Calculated properties

r²SCAN on HSE06 geometries gives Ta on Hf's site next to interstitial H in monoclinic HfO2 (space group P21/c) (charge +1, spin 1/2, about C1 symmetry, nucleus: Ta with 7 O at 2.06 to 2.19 Å and 1 H at 2.35 Å, part of the defect and with the most spin) (remark: this charge is never the stable one) a net spin on the atom (in its Voronoi cell) of 0.651 electrons.
r²SCAN on HSE06 geometries gives a magnesium-for-silicon substitution next to the fluorine interstitial in 4H-SiC (space group P6$_{3}$mc, #186) (4H polytype, charge 0, spin 1/2, on the quasi-cubic site of Si, about Cs symmetry, nucleus: C with 3 Si at 1.81 to 1.83 Å and 1 Mg at 2.02 Å, 3.61 Å from the atom with the most spin, mean of 2 alike) a net spin on the atom (in its Voronoi cell) of 0.041 electrons.
r²SCAN on HSE06 geometries gives a rhenium-for-titanium substitution in tetragonal SrTiO$_{3}$ (charge +1, spin 1, about C1 symmetry, nucleus: Ti with 6 O at 1.90 to 2.00 Å, 3.91 Å from the atom with the most spin) (remark: some of the distortion may be the host's own) a net spin on the atom (in its Voronoi cell) of 0.055 electrons.
r²SCAN on HSE06 geometries gives a substitutional cadmium dopant in diamond (C) (charge 0, spin 1, about C3v symmetry, nucleus: C with 4 C at 1.48 to 1.56 Å, 1.48 Å from the atom with the most spin, mean of 3 alike) a net spin on the atom (in its Voronoi cell) of -0.005 electrons.
HSE gives an yttrium-for-aluminum substitution next to a zirconium-for-aluminum substitution in wurtzite AlN (space group P6$_{3}$mc, #186) (charge -1, spin 1, about Cs symmetry, nucleus: Al with 4 N at 1.83 to 1.90 Å, 3.2 Å from the atom with the most spin, mean of 2 alike) (remark: sensitive to the k-mesh) a net spin on the atom (in its Voronoi cell) of 0.014 electrons, a net s spin on the atom (in its PAW sphere) of 0.003 electrons, a net p spin on the atom (in its PAW sphere) of 0.004 electrons and a net d spin on the atom (in its PAW sphere) of 0.001 electrons.
DD-PBE0 on HSE06 geometries predicts that a nickel-for-titanium substitution in rutile TiO$_{2}$ (charge +2, spin 1, about Cs symmetry, nucleus: Ni with 6 O at 1.85 to 1.87 Å, part of the defect, 1.86 Å from the atom with the most spin) (remark: a lower, rearranged state exists; the ground state is unsure) has a net spin on the atom (in its Voronoi cell) of 0.008 electrons.
PBEsol on HSE06 geometries gives the tantalum interstitial in corundum (Al$_{2}$O$_{3}$) (charge +1, spin 1, about S6 symmetry, nucleus: Ta with 6 O at 2.15 Å and 2 Al at 2.30 Å, part of the defect and with the most spin) a net spin on the atom (in its Voronoi cell) of 1.240 electrons.
DD-PBE0 on HSE06 geometries gives a substitutional platinum dopant next to a substitutional sulfur dopant in diamond cubic Si (space group Fd$\bar{3}$m, #227) (charge -1, spin 1/2, about Cs symmetry, nucleus: Si with 3 Si at 2.34 to 2.52 Å, 1 S at 2.66 Å and 1 Pt at 2.79 Å, 2.79 Å from the atom with the most spin) (remark: this charge is never the stable one) a net spin on the atom (in its Voronoi cell) of 0.008 electrons.
r²SCAN on HSE06 geometries gives a gold-for-zirconium substitution in monoclinic ZrO$_{2}$ (space group P2$_{1}$/c, #14) (charge -2, spin 1/2, about C1 symmetry, nucleus: Au with 4 O at 2.06 to 2.22 Å, part of the defect and with the most spin) a net spin on the atom (in its Voronoi cell) of 0.513 electrons.
PBEsol on HSE06 geometries gives Tc on In's site in bixbyite In2O3 (space group Ia-3) (charge +3, spin 1/2, on the In site with 6 O at a mean 2.19 Å, about C2 symmetry, nucleus: Tc with 6 O at 1.78 to 2.18 Å, part of the defect and with the most spin) a net spin on the atom (in its Voronoi cell) of 0.683 electrons.
DD-PBE0 on HSE06 geometries gives an arsenic-for-nitrogen substitution next to a beryllium-for-gallium substitution in wurtzite GaN (space group P6$_{3}$mc, #186) (charge 0, spin 1/2, about Cs symmetry, nucleus: Ga with 4 N at 1.94 to 1.95 Å, 4.77 Å from the atom with the most spin, mean of 2 alike) a net spin on the atom (in its Voronoi cell) of 0.008 electrons.
DD-PBE0 on HSE06 geometries gives Pd on Ga's site in zinc-blende GaAs (space group F-43m) (charge 0, spin 3/2, about Td symmetry, nucleus: Ga with 4 As at 2.45 Å, 6.94 Å from the atom with the most spin, mean of 12 alike) (remark: the ground state is unsure) a net spin on the atom (in its Voronoi cell) of 0.000 electrons.
PBEsol on HSE06 geometries gives B on Si's site next to N on O's site in HfSiO4 (space group I41/amd) (charge -1, spin 1/2, about Cs symmetry, nucleus: Si with 4 O at 1.62 to 1.63 Å, 4.12 Å from the atom with the most spin) a net spin on the atom (in its Voronoi cell) of 0.000 electrons.
HSE predicts that a carbon-for-oxygen substitution next to a titanium-for-hafnium substitution in HfZrO$_{4}$ (space group Pc, #7) (polar orthorhombic phase, Hf and Zr in alternate (001) planes, charge +1, spin 1/2, on the O site with 2 Hf and 1 Zr at a mean 2.11 Å, about C1 symmetry, nucleus: Hf with 6 O at 2.10 to 2.29 Å and 1 C at 2.29 Å, 2.29 Å from the atom with the most spin) (remark: this charge is never the stable one) has a net spin on the atom (in its Voronoi cell) of 0.055 electrons, a net s spin on the atom (in its PAW sphere) of 0.002 electrons, a net p spin on the atom (in its PAW sphere) of 0.004 electrons and a net d spin on the atom (in its PAW sphere) of 0.041 electrons.
PBEsol on HSE06 geometries gives a silicon-for-lanthanum substitution next to a vacancy on the oxygen sublattice in A-La$_{2}$O$_{3}$ (charge +2, spin 1/2, on the O site with 6 La at a mean 2.73 Å, about Cs symmetry, nucleus: La with 6 O at 2.35 to 2.71 Å, with the most spin) a net spin on the atom (in its Voronoi cell) of 0.187 electrons.
HSE gives the manganese interstitial in zincblende SiGe (an ordered alloy, charge +1, spin 2, about C3v symmetry, nucleus: Ge with 4 Si at 2.40 to 2.46 Å and 1 Mn at 2.81 Å, 2.81 Å from the atom with the most spin, mean of 3 alike) a net spin on the atom (in its Voronoi cell) of 0.021 electrons, a net s spin on the atom (in its PAW sphere) of 0.003 electrons and a net p spin on the atom (in its PAW sphere) of 0.012 electrons.
r²SCAN on HSE06 geometries predicts that Ir on Si's site in α-quartz SiO2 (space group P3221) (charge -2, spin 1/2, about C1 symmetry, nucleus: O with 1 Si at 1.58 Å and 1 Ir at 2.05 Å, part of the defect, 2.05 Å from the atom with the most spin) has a net spin on the atom (in its Voronoi cell) of -0.004 electrons.
DD-PBE0 on HSE06 geometries gives a substitutional cobalt dopant in Ge-I (at the measured lattice, charge -1, spin 1, about C3v symmetry, nucleus: Ge with 4 Ge at 2.45 to 2.46 Å, 6.14 Å from the atom with the most spin, mean of 3 alike) (remark: a mean over unlike nuclei or directions; sensitive to the k-mesh) a net spin on the atom (in its Voronoi cell) of 0.004 electrons.
PBEsol on HSE06 geometries gives a zinc-for-gallium substitution next to a vacancy on the phosphorus sublattice in 3C-GaP (charge +1, spin 1/2, about C3v symmetry, nucleus: Ga with 4 P at 2.36 to 2.39 Å, 3.7 Å from the atom with the most spin, mean of 3 alike) (remark: this charge is never the stable one) a net spin on the atom (in its Voronoi cell) of 0.008 electrons.
r²SCAN on HSE06 geometries gives a lithium-for-zinc substitution next to a tungsten-for-indium substitution in InGaZnO$_{4}$ (space group P2/m, #10) (Ga and Zn ordered in rows, charge 0, spin 1, on the In site with 6 O at a mean 2.19 Å, about C1 symmetry, nucleus: W with 6 O at 1.98 to 2.13 Å, part of the defect and with the most spin) (remark: sensitive to the k-mesh) a net spin on the atom (in its Voronoi cell) of 1.485 electrons.
HSE gives a rhenium-for-silicon substitution in β-Si$_{3}$N$_{4}$ (charge 0, spin 1/2, about Cs symmetry, nucleus: Si with 4 N at 1.72 to 1.74 Å, 3.31 Å from the atom with the most spin, mean of 2 alike) a net spin on the atom (in its Voronoi cell) of 0.008 electrons, a net s spin on the atom (in its PAW sphere) of 0.003 electrons, a net p spin on the atom (in its PAW sphere) of 0.004 electrons and a net d spin on the atom (in its PAW sphere) of 0.001 electrons.
HSE gives an aluminum-for-yttrium substitution next to a zirconium-for-yttrium substitution in C-type Y$_{2}$O$_{3}$ (charge 0, spin 1/2, on the Y site with 6 O at a mean 2.28 Å and the Y site with 6 O at a mean 2.28 Å, about C1 symmetry, nucleus: Zr with 6 O at 2.01 to 2.23 Å, part of the defect, 6.01 Å from the atom with the most spin) a net spin on the atom (in its Voronoi cell) of 0.000 electrons.
r²SCAN on HSE06 geometries predicts that a silver-for-zinc substitution next to a lithium-for-zinc substitution in wurtzite ZnO (charge -1, spin 1/2, about Cs symmetry, nucleus: Ag with 4 O at 2.02 to 2.31 Å, part of the defect and with the most spin) has a net spin on the atom (in its Voronoi cell) of 0.369 electrons.
DD-PBE0 on HSE06 geometries predicts that an aluminum-for-silicon substitution in zircon-type ZrSiO$_{4}$ (charge 0, spin 1/2, about Cs symmetry, nucleus: Si with 4 O at 1.62 to 1.63 Å, 3.3 Å from the atom with the most spin) (remark: a lower, rearranged state exists) has a net spin on the atom (in its Voronoi cell) of -0.001 electrons.